hexagonal CdSe (cadmium selenide) (space group #186) (B4 structure, fully relaxed (pure) shear in the (0001)[1-100] system) was studied in DFT (r2SCAN), where its energy increase ΔE relative to the unsheared crystal at 21% shear strain equals 46.3 meV per atom, its energy increase ΔE relative to the unsheared crystal at 24.5% shear strain equals 60.4 meV per atom, its energy increase ΔE relative to the unsheared crystal at 28% shear strain equals 75.0 meV per atom, its energy increase ΔE relative to the unsheared crystal at 31.5% shear strain equals 89.2 meV per atom and its energy increase ΔE relative to the unsheared crystal at 35% shear strain equals 101.5 meV per atom.
Te_O in monoclinic hafnium dioxide (charge -1, spin 1/2, on the O site with 3 Hf at a mean 2.08 Å, about C1 symmetry, nucleus: Hf with 7 O at 2.05 to 2.28 Å, 5.45 Å from the atom with the most spin) was studied in PBEsol on HSE06 geometries (remark: hardly checked against measurements for such a metal; the orbital term is left out, and may be large; the isotropic part lacks core polarization), where its isotropic component of the ¹⁷⁷Hf hyperfine tensor equals 10.7 MHz and its dipolar ¹⁷⁷Hf hyperfine coupling constant T (A∥ = a_iso + 2T) equals -0.32 MHz.
One He atom in a-Na2Si2O5 (at one cell's bottleneck, in a ring of 2 Na, 5 Si and 7 O atoms, centred 1.22 Å from the nearest atom of the undisturbed glass, closest contact He to O 2.36 Å) was studied in rev-vdW-DF2 on r2SCAN+rVV10 geometries (remark: not checked against measurements; a learned potential made the glass; bonds of the glass change), where its permeation energy barrier ΔE_perm (top of the easiest pathway through the glass, with the free gas as zero) equals 0.39 eV and its diffusion energy barrier ΔE_diff (top of the easiest pathway through the glass, with the lowest-energy site as zero) equals 0.40 eV.
Within hybrid DFT (HSE06), Zn_Hf in hafnon (hafnium orthosilicate) (spin-polarized, total moment 1 μB at charge state +1 and 0 μB at charge state 0) (remark: the same atoms are lower as another defect) is found to have a ΔQ (+1/0) of 3.29 amu^½ Å and a ΔR_max between charge states +1 and 0 of 0.23 Å.
Within DD-PBE0 on HSE06 geometries, Co on C's site in C (space group Fd-3m) (charge 0, spin 1/2, about C2v symmetry, nucleus: C with 4 C at 1.52 to 1.56 Å, 2.48 Å from the atom with the most spin, mean of 4 alike) is found to have a carbon-13 contact hyperfine coupling of -7.16 MHz, a b(¹³C) (where A∥ = a + 2b) of 0.57 MHz and a site spin magnetisation (Voronoi-cell integration) of -0.003 electrons.
atomic nitrogen on bare m-WO3(001) (0.92/nm² coverage) was studied in HSE06-D3//r2SCAN+rVV10 (remark: not checked against measurements; at best metastable, as a reacted form is lower in r2SCAN+rVV10), where its Ead (negative values indicate attraction to the surface) equals -1.70 eV and its adsorption energy relative to ½ N2 equals 3.21 eV.
A Ru atom (in a molecule with no bond to the surface; bonded to 10 C) of intact adsorbed RuCp2 on hydroxylated α-Al2O3(0001), with 15.3 bridging OH per nm² (coverage 0.73 per nm²) was studied in HSE06 ΔSCF on r2SCAN+rVV10 geometries (remark: not checked against measurements; less sure for a transition metal in a compound), where its core-level Ru 3d5/2 binding-energy shift (relative to Ru bonded to 10 C in gaseous RuCp2) equals -0.85 eV.
The reaction I* + H* → HI(g) (recombinative desorption) at the two atoms of one dimer (Ge-I and Sn-H) on otherwise clean Ge(001)-2×1 (2.56 nm² cell) was studied in HSE06-D3(BJ)//r2SCAN+rVV10 (remark: not checked against measurements), where its energy change of reaction, final state = separated products equals 1.98 eV, its surface reaction energy excluding product desorption equals 1.37 eV and its desorption energy of the gas-phase product equals 0.61 eV.
Within r2SCAN on HSE06 geometries, the (Li_Al–Sc_Al) defect complex in 2H-aluminum nitride (charge +1, spin 3/2, about Cs symmetry, nucleus: Al with 4 N at 1.87 to 1.89 Å, 5.1 Å from the atom with the most spin, mean of 2 alike) is found to have a ²⁷Al quadrupolar coupling constant of 3.27 MHz and a site spin magnetisation (Voronoi-cell integration) of -0.005 electrons.
The reaction Mg-O + NH3 → Mg-NH2 + H-O of one molecule with one Mg-O bond in amorphous MgSiO3 (at one 1.96 Å bond picked as typical, with the attacked Mg bonded to 4 O, and the leaving O to 1 Si and 3 Mg at angles of 90°, 95° and 156° to the bond) was studied in rev-vdW-DF2 on r2SCAN+rVV10 geometries (remark: the same calculation in r2SCAN+rVV10 missed its lab check on reaction energies; a learned potential made the glass; other bonds change too; the search is unsure in glasses with a metal; the attacked bond doesn't fully break), where its reaction energy ΔE referenced to the isolated molecule and the bare glass, negative if favorable equals 1.50 eV.
Within PBEsol on HSE06 geometries, B on Ga's site next to interstitial Be in wurtzite GaN (space group P63mc) (charge +1, spin 1/2, about Cs symmetry, nucleus: Ga with 4 N at 1.93 to 2.04 Å, 3.25 Å from the atom with the most spin, mean of 2 alike) (remark: this charge is never the stable one) is found to have a ⁶⁹Ga quadrupole coupling constant of 18.4 MHz and a site spin magnetisation (Voronoi-cell integration) of 0.008 electrons.
Ga on Si's site next to S on O's site in alpha-quartz SiO2 (space group P3221) (charge +2, spin 1/2, about C1 symmetry, nucleus: O with 1 S at 1.58 Å and 1 Si at 1.74 Å, 1.58 Å from the atom with the most spin) was studied in DD-PBE0 on HSE06 geometries, where its isotropic part of the ¹⁷O hyperfine tensor equals -28.1 MHz, its A_dip(¹⁷O) (A∥ = A_iso + 2A_dip) equals -30.2 MHz, its e²qQ/h for ¹⁷O equals -10.2 MHz and its site spin magnetisation (Voronoi-cell integration) equals 0.161 electrons.